Calculated properties

With GGA-PBEsol, we obtain for Y$_{7}$LuC$_{3}$N (space group R3m, No. 160) an average volume per atom of 21.4 Å³/atom.
Calculations on SiTe$_{2}$ (space group I4/mcm, No. 140) with r2SCAN meta-GGA yield a N(E) within ~0.2 eV of E$_{F}$ of 0.265 states/eV per atom.
Calculations on C$_{4}$H$_{5}$NO$_{4}$Se (space group P-1, No. 2) (on the lattice of C4H5NO4S) with r2SCAN+D3(BJ) (remark: doubtful) yield a harmonic mean of the directional hole effective masses of 3.925 m0.
With DFT-LDA, we obtain for monoclinic Y$_{2}$O$_{3}$ (space group C2/m, No. 12) (+4.5% biaxial strain in the (010) plane) a theoretical minimum vertical band gap of 3.886 eV. In experiments on unstrained Y2O3 (Ia-3), the band gap is 5.6 eV (approximate).
Calculations on La$_{2}$Sc$_{3}$LuO$_{9}$ (space group P3m1, No. 156) with SevenNet-0 (machine-learned potential) yield an average volume per atom of 13.2 Å³/atom.
Calculations on MgCo$_{2}$F$_{6}$ (space group P-31m, No. 162) with PBEsol+DMFT yield a largest long-lived d-shell local moment in the paramagnetic state of 2.923 μB and a largest instantaneous d-shell magnetic moment of 2.936 μB.
With r2SCAN+SOC, we obtain for Rh4CoSi2 (space group R-3m) (spins up-up-down) a magnetization M of 0.12 μB/atom.
Calculations on MnNiTe2O8 (space group P-3m1) (on the lattice of MnNiSe2O8) with HSE12s yield a theoretical E$_{g}$ of 3.56 eV.
Calculations on Ba$_{3}$ZnAs$_{2}$O (space group P4/mmm, No. 123) with SevenNet-l3i5 (machine-learned potential) yield a lowest zone-center optical phonon frequency (negative if imaginary) of -132.8 cm-1.
With SevenNet-l3i5 (machine-learned potential), we obtain for NaBaVF$_{6}$ (space group P312, No. 149) (+1% biaxial strain in the (0001) plane) an E$_{strained}$ − E$_{unstrained}$ of 0.590 meV/atom and an average of the two in-plane principal stresses (tension taken as positive) of 0.553 GPa.
Calculations on Mo$_{2}$TiSiC$_{4}$ (space group P3m1, No. 156) with PET-MAD-S 1.6 (machine-learned potential) yield a compression modulus of 194 GPa.
Calculations on RaO (space group Fm-3m, No. 225) with GAM yield a Voigt–Reuss–Hill shear modulus of 29.99 GPa, a polycrystalline Young's modulus (Hill) of 76.60 GPa, an elastic stiffness c11 of 92.06 GPa, an elastic stiffness c12 of 39.90 GPa and an elastic stiffness c44 of 32.92 GPa.